Calculated properties

Within RPBE ΔSCF on r2SCAN+rVV10 geometries, a C atom (bonded to H and 2 C, and to Ir of the surface; C-C 1.49 to 1.51 Å, C-surface Ir 2.08 Å; one of 2 alike) of intact adsorbed CoCp2 on clean Ir(111) surface (coverage 0.98 per nm²) (remark: its lab check passed, but had no case like this; partly dissociated, with a bond stretched by over 18%) is found to have an E_B(C 1s) (E_F = 0, calibrated to one experimental line) of 283.73 eV.
A C atom (in C4H12N2Zr; bonded to 3 H and N; one of 4 alike) of the adsorbed product of the step O-H* + O-Zr(NMe2)3* → (O)2Zr(NMe2)2* + HNMe2 (earlier: Zr(NMe2)4 binds at O-H and loses NMe2 as HNMe2) on hydroxyl-terminated α-Al2O3(0001) at a bridging OH coverage of 15.3 nm⁻² (coverage 0.73 per nm²) was studied in PBEsol ΔSCF on r2SCAN+rVV10 geometries (remark: its lab check passed, but had no case like this; the product may have lower forms), where its binding energy E_b of the carbon 1s level with respect to the vacuum level of the surface without adsorbates (calibrated to one measured line) equals 289.74 eV.
Within HSE06 ΔSCF on r2SCAN+rVV10 geometries, a C atom (bonded to 3 H and N) of intact adsorbed HNEtMe on clean Si(100)-p(2×2) with buckled dimers (coverage 0.85 per nm²) is found to have a binding energy E_b of the carbon 1s level with respect to the vacuum level of the surface without adsorbates (calibrated to one measured line) of 291.42 eV.
Within RPBE ΔSCF on r2SCAN+rVV10 geometries, a C atom (bonded to 3 F and C; C-F 1.32 to 1.41 Å, C-C 1.52 Å) of intact adsorbed hexafluoroacetylacetone (enol) on TiSi2(001) (Strukturbericht C54, clean surface) (coverage 0.64 per nm²) (remark: its lab check passed, but had no case like this; the thin slab distorts; the surface is metastable, as it has a lower form) is found to have an E_B(C 1s) (E_F = 0, calibrated to one experimental line) of 291.93 eV.
A C atom (bonded to H and 2 N; C-N 1.31 to 1.37 Å) of intact adsorbed 1,2,4-triazole on dehydrated a-SiO2 surface carrying free OH groups (1.4 per nm²) alongside strained, exposed Si atoms (coverage 0.69 per nm²) was studied in HSE06 ΔSCF on r2SCAN+rVV10 geometries (remark: its lab check passed, but had no case like this; one small patch, and a learned potential made the glass; the surface is metastable, as it has a lower form), where its binding energy E_b of the carbon 1s level with respect to the vacuum level of the surface without adsorbates (calibrated to one measured line) equals 293.89 eV.
A C atom (bonded to 2 H, N and C) of intact adsorbed BuNH2 on a-HfO2 with OH coverage of 6.7 nm⁻² (coverage 0.84 per nm²) was studied in HSE06 ΔSCF on r2SCAN+rVV10 geometries (remark: its lab check passed, but had no case like this; one small patch, and a learned potential made the glass), where its binding energy E_b of the carbon 1s level with respect to the vacuum level of the surface without adsorbates (calibrated to one measured line) equals 290.72 eV.
A C atom (bonded to 2 H and 2 C; one of 2 alike) of intact adsorbed trimethyl(pyrrolidino)silane on clean Ru(0001) surface (coverage 0.99 per nm²) was studied in PBEsol ΔSCF on r2SCAN+rVV10 geometries (remark: its lab check passed, but had no case like this; the hole is probably overscreened in this small cell), where its E_B(C 1s) (E_F = 0, calibrated to one experimental line) equals 285.27 eV.
A C atom (in C3NiO3; bonded to O and Ni) of reacted Ni(CO)4 (split into C3NiO3 (on Al and Ni) and CO (on Ni)) on bare NiAl(110) (coverage 1.08 per nm²) was studied in RPBE ΔSCF on r2SCAN+rVV10 geometries (remark: its lab check passed, but had no case like this; other products may be lower), where its E_B(C 1s) (E_F = 0, calibrated to one experimental line) equals 285.97 eV.